DFT results

formula  case  theory  remark  +1/0 trap level above the valence band edge of amorphous Al2O3 [eV]  E_c − E(+1/0), amorphous Al2O3 [eV]
substitutional As on the Ga site near the As-terminated In0.5Ga0.5As(001) surface covered with Al2O3  5.4 Å into the In0.5Ga0.5As from interface 2, the lower As-terminated (001) face of In0.5Ga0.5As against Al2O3, at a site bonded to 4 As  HSE06  one site in one model; this method missed its lab check  3.89  1.55